* Cu-for-Al substitution at the Σ7 [-111] (321) symmetrical tilt GB of RuAl (CsCl prototype), 3.0 at/nm² of solute: LAK + Landauer transport (remark: the same calculation in r2SCAN missed its lab check on pure metals' clean boundaries; may not be converged) increase in resistance-area product over the clean boundary -0.070 fΩ m², specific resistance 1.11 fΩ m², mean electron reflectance 60.2 %, Landauer conductance per unit area 0.5423 ×10¹⁵ S/m²
* Zn at the Σ3 (111)[1-10] symmetric tilt grain boundary (coherent twin) in fcc Ir, substituting for Ir, 1.3 solute atoms per nm²: PBEsol + spin-orbit coupling + Landauer transport (remark: the same calculation in r2SCAN missed its lab check on pure metals' clean boundaries; may not be converged) increase in resistance-area product over the clean boundary 0.105 fΩ m², specific resistance 0.243 fΩ m², mean electron reflectance 30.6 %, Landauer conductance per unit area 1.259 ×10¹⁵ S/m²
* Cl at the Σ9 (114)[1-10] symmetric tilt boundary in body-centred cubic W, interstitial segregant, 4.69 atoms/nm² of boundary: PBEsol + Landauer transport (remark: the same calculation in r2SCAN missed its lab check on pure metals' clean boundaries; the solute changed the boundary's structure; the functionals differ widely on the added resistance; may not be converged) increase in resistance-area product over the clean boundary 0.38 fΩ m², specific resistance 1.60 fΩ m², mean electron reflectance 60.4 %, Landauer conductance per unit area 0.3772 ×10¹⁵ S/m²
* Cu substituting for Al at the Σ7 (321)[-111] symmetric tilt grain boundary in CsCl-type NiAl, 3.26 solute atoms per nm²: PBEsol + Landauer transport (remark: the same calculation in r2SCAN missed its lab check on pure metals' clean boundaries; may not be converged) increase in resistance-area product over the clean boundary 0.074 fΩ m², specific resistance 0.784 fΩ m², mean electron reflectance 45.1 %, Landauer conductance per unit area 0.5758 ×10¹⁵ S/m²